First-principles data

As₂CaGe₂ (space group R-3m) | rVV10 | bulk modulus 44 GPa
Cl₄OOsTl (space group C2/m) | rVV10 | bulk modulus 38 GPa
Ga₂SeSi (space group I-42d) | DFT-PBEsol | bulk modulus 62 GPa
Mo₃Ta₃W₂ (space group Immm) | PET-OMat-S (machine-learned potential) | bulk modulus 241 GPa
NNbTa (space group P2₁/m) | PET-OMAD-S (machine-learned potential) | bulk modulus 245 GPa
CaCoNiSi₂ (space group I-4m2) | PET-OMat-S (machine-learned potential) | bulk modulus 104 GPa
AsBe₂Ge₂PSb₂ (space group P1) | DFT-r2SCAN | bulk modulus 70 GPa
SrCrNiP2 (space group I-4m2) | DFT-PBEsol | bulk modulus 90 GPa